Formula & Symmetry & Case & Theory & Remark & Lowest optical phonon frequency at Γ (imaginary shown as negative) [cm^-1] \\
\hline
kotulskite (palladium monotelluride) & P63/mmc & +2.25% shear strain between [1-100] and [0001] & SevenNet-0 (machine-learned potential) & - & 44.01 \\
ZrVSb & I4/mmm & - & HSE06 & - & 94.26 \\
Cs2InCl5 & P4/mmm & - & SevenNet-l3i5 (machine-learned potential) & - & 31.16 \\
CdPt2Al & P4/mmm & - & SevenNet-l3i5 (machine-learned potential) & - & 55.53 \\
SnGe3Si10 & R3m & - & PET-MAD-S 1.6 (machine-learned potential) & - & 39.82 \\
C9H5F3MoO3 & P1 & - & rVV10 & - & 39.08 \\
Cd2Zn2Se3Te & P3m1 & - & Stillinger-Weber (force field) & - & 44.65 \\
Sc5Co4Ge & P4/mmm & - & LDA & doubtful & 60.07 \\
La2CI2 & P-3m1 & - & BEEF-vdW & - & -119.6 \\
Ga2Al2AsSb3 & C2 & - & PBEsol & - & 59.50 \\
RbCuFeTe2 & I-4m2 & - & MACE-MPA-0 (machine-learned potential) & not the ground state & 49.37 \\
V10FeCo & I4/mmm & - & SevenNet-0 (machine-learned potential) & - & -29.07 \\